{"compound": "Si2CGe", "space_group": "P-4m2", "system": "(100) surface, 5.2 Å film", "method": "r²SCAN", "density of states within about 0.2 eV of the Fermi level [states/eV per atom]": 0.314}
{"compound": "ThCr2Si2-type As2BaRh2", "system": "(101) surface, 7.7-Å-thick slab", "method": "rev-vdW-DF2", "density of states within about 0.2 eV of the Fermi level [states/eV per atom]": 0.326}
{"compound": "GeSiW", "space_group": "Cmcm", "system": "(001) surface, 6.9-Å-thick slab", "method": "r²SCAN", "density of states within about 0.2 eV of the Fermi level [states/eV per atom]": 0.606}
{"compound": "AsNbPTa", "space_group": "Imm2", "system": "(010) surface, 5.1-Å-thick slab", "method": "LDA", "density of states within about 0.2 eV of the Fermi level [states/eV per atom]": 0.905}
{"compound": "AuZr2", "space_group": "I4/mmm", "system": "(100) surface, 5.0-Å-thick slab", "method": "rev-vdW-DF2", "density of states within about 0.2 eV of the Fermi level [states/eV per atom]": 1.367}
{"compound": "MgPb", "space_group": "Pmma", "method": "GGA-PBE", "density of states within about 0.2 eV of the Fermi level [states/eV per atom]": 0.392, "mean Fermi velocity [10⁵ m/s]": 12.54}
{"compound": "B32 LiZn", "system": "(111) surface, 10.7-Å-thick slab", "method": "GGA-PBE", "remark": "doubtful: the k-mesh, or the interpolation on it, may be too coarse", "density of states within about 0.2 eV of the Fermi level [states/eV per atom]": 0.370}
{"compound": "ZrTa2C3", "space_group": "Immm", "system": "(001) surface, 4.8 Å film", "method": "vdW-DF-cx", "density of states within about 0.2 eV of the Fermi level [states/eV per atom]": 0.686}
{"compound": "MnP-type nickel monosilicide", "space_group": "Pnma", "system": "(001) surface, 8.3-Å-thick slab", "method": "GGA-PBE", "density of states within about 0.2 eV of the Fermi level [states/eV per atom]": 0.476}
{"compound": "Al6TaTi", "space_group": "C2/m", "system": "(010) surface, 7.6-Å-thick slab", "method": "GGA-PBEsol", "density of states within about 0.2 eV of the Fermi level [states/eV per atom]": 0.636}
{"compound": "Al2CuNi", "space_group": "P4/mmm", "system": "(110) surface, 10.4-Å-thick slab", "method": "revPBE", "density of states within about 0.2 eV of the Fermi level [states/eV per atom]": 0.358}
{"compound": "TaGe2", "space_group": "P6222", "method": "GGA-PBE", "density of states within about 0.2 eV of the Fermi level [states/eV per atom]": 0.375}